First-principles data

compound; space group; system; method; Eb of the most loosely bound Na atom [eV]; potential vs. Na metal for removing the least tightly bound Na atom [V]; negative of the relaxation volume of the lowest-energy Na vacancy [Å³]; M_tot(cell with one Na atom removed) − M_tot(pristine cell) [μ_B]
Na7LiGe2O8; P1; element: Na; DFT-r2SCAN; 4.17; 4.17; -5.6; 1